Simulation summary

crystal	space group	functional	result
Co3CuAl4	P4/mmm	r2SCAN meta-GGA	ΔHf -0.5 eV/atom
TiMoGe	Pnma, No. 62	r2SCAN meta-GGA	computed Eg 0.0 eV
YSiO	P4/nmm, No. 129	r2SCAN meta-GGA	magnetic moment 0.0 μB/atom
Zn16SbSe15	Cm, No. 8	GGA-PBEsol	K0 63 GPa